| crystal | space group | system | method | remark | result |
|---|---|---|---|---|---|
| TaRu7 | P-6m2 | at 600 K | r²SCAN | metallic, and in good metals electrons carry most of the heat; by r2SCAN, their part is 31 W/(m K) at 300 K; the lattice part leaves out scattering by electrons, so may be too high | a-axis lattice thermal conductivity 5.7 W/m-K; lattice contribution to the b-axis thermal conductivity 5.7 W/m-K; phonon thermal conductivity parallel to c 6.9 W/m-K |
| Cu2InBSe4 | I-4 | at 300 K | r²SCAN | - | lattice thermal conductivity κ_L 3.3 W/m-K; lattice thermal conductivity κ_l in the absence of isotopic disorder 3.4 W/m-K; lattice thermal conductivity at a grain size of 100 nm 1.8 W/m-K; lattice thermal diffusivity α_L 1.8 mm²/s; C_V 1.83 MJ/(m³ K); heat-capacity-weighted anharmonic phonon linewidth as a percentage of frequency 3.1 |